DFT results

[DFT-PBE] Y₃Cu₄Si₄ (Immm, no. 71): net magnetization = 0.00 μB per atom
[r²SCANh] CuB2PS2 (Cc): net magnetization = 0.00 μB per atom
[DFT-r2SCAN] GdRh₄Cd₅ (P4/m, no. 83): net magnetization = 0.70 μB per atom
[r²SCAN+rVV10] TlP₄F (P2₁/m, no. 11): net magnetization = 0.00 μB per atom
[r²SCAN+rVV10] CsNbMo₂Te₃ (P2₁/m, no. 11): net magnetization = 0.00 μB per atom
[r²SCANh] BiPdO₂Br (Cmcm, no. 63): net magnetization = 0.00 μB per atom
[DFT-HSE06] Li15Lu16AuO32 (Pmm2): net magnetization = 0.00 μB per atom
[DFT-PBE] Zr₂Co₁₁ (R3̄m, no. 166): net magnetization = 1.12 μB per atom
[DFT-r2SCAN] ZrMoZn (Imma, no. 74): net magnetization = 0.00 μB per atom
[DFT-r2SCAN] ullmannite-type IrSbSe: net magnetization = 0.00 μB per atom
[r²SCAN+U+rVV10] NaHgMnF6 (P21) (remark: the magnetic order is undecided): net magnetization = 0.44 μB per atom
[r²SCAN+U+rVV10] BaLaMnO₄ (I4mm, no. 107) (remark: the magnetic order is undecided): net magnetization = 0.57 μB per atom
[DFT-r2SCAN] CaP₃ (P1̄, no. 2): net magnetization = 0.00 μB per atom
[DFT-r2SCAN] Y₂Cu₉Al₈ (R3̄m, no. 166): net magnetization = 0.00 μB per atom
[DFT-PBE] LiAgGeO3 (P21): net magnetization = 0.00 μB per atom
[DFT-r2SCAN] Rh3Ge (Pm-3m): net magnetization = 0.00 μB per atom
[DFT-r2SCAN] Pt₆BeHg₂ (P3̄m1, no. 164): net magnetization = 0.00 μB per atom
[DFT-r2SCAN] BaBe(PO4)F (Cc): net magnetization = 0.00 μB per atom
[DFT-HSE06] Y4MnFe3O12 (P21/c): net magnetization = 0.00 μB per atom
[DFT-r2SCAN] Ti2RuH2 (I4/mmm): net magnetization = 0.00 μB per atom
[DFT-r2SCAN] Mg₃Au₂In₃ (Pn3̄m, no. 224): net magnetization = 0.00 μB per atom
[r²SCAN+rVV10] K4CdZnS4 (I222): net magnetization = 0.00 μB per atom
[DFT-PBEsol] Zr₆CuSn (Fm3̄m, no. 225): net magnetization = 0.00 μB per atom
[DFT-PBE] V3Al (Pm-3n): net magnetization = 0.23 μB per atom
[DFT-r2SCAN] beta-USi₂: net magnetization = 0.00 μB per atom
[DFT-r2SCAN] LiLuO₂ (R3̄m, no. 166): net magnetization = 0.00 μB per atom
[r²SCAN+D4] C₃H₃N₃Cl₄ (C2, no. 5): net magnetization = 0.00 μB per atom
[DFT-PBE] LaNi₂Si₂ (I4/mmm, no. 139): net magnetization = 0.00 μB per atom
[DFT-r2SCAN] V₄GaSiSb₂ (I4/mcm, no. 140): net magnetization = 0.00 μB per atom
[r²SCANh] KAgC₂O₅ (P1̄, no. 2): net magnetization = 0.00 μB per atom
[rev-vdW-DF2] Tl₂S (P31m, no. 157): net magnetization = 0.00 μB per atom
[DFT-r2SCAN] BaSrSiO₄ (P3m1, no. 156): net magnetization = 0.00 μB per atom